Computed values

1. CaFe2Ni3 in P6/mmm, no. 191, Hf_{Ca} center, site fraction 1/6: PBEsol energy of substitution -0.55 eV
2. Hf3InRh4 in R-3m, no. 166, neutral Hf_{Rh} center (8-fold site), 32-atom supercell: AM05 density of electronic states g(E) within roughly 0.4 eV on either side of the Fermi level 0.739 states/eV per atom
3. F6Fr3Ir in Fm-3m, no. 225, (1 1 0) slab, 6.8 Å thick film: r²SCAN (remark: doubtful: the cells may differ in a second way, such as a distortion that only some of them made, so their differences needn't come from the stated change) ionization potential 3.41 eV
4. Mo2Ta5 in I4/mmm, no. 139: HSE06 calculated band gap E_g 0.00 eV
5. SbTaO4 in Pnna, N substituting for O (2-fold site), 3.12% N: HSE06 calculated largest eigenvalue gap in the neighborhood of the Fermi level 2.026 eV, calculated gap between the highest occupied and lowest unoccupied levels 2.026 eV, total spin magnetic moment of the cell 1 μB, max. atomic spin moment m_s 0.713 μB [measured: undoped SbTaO4 (phase not stated): band gap 3.7 eV (powder)]
6. CuHfPd2 in Pmmn, no. 59: PET-OMAD-S (machine-learned potential) formation enthalpy -0.64 eV per atom
7. delta3-molybdenum mononitride, Ag_{Mo} center (site 1 of 2), site fraction 1/16: PBEsol energy of substitution 4.40 eV
8. CMgTi2 in R-3m, no. 166, neutral v_{Mg} center, 28-atom supercell: mBEEF (remark: doubtful: the average over energy may be far from the value at the Fermi level itself, and can even change the other way) density of electronic states g(E) within roughly 0.4 eV on either side of the Fermi level 0.520 states/eV per atom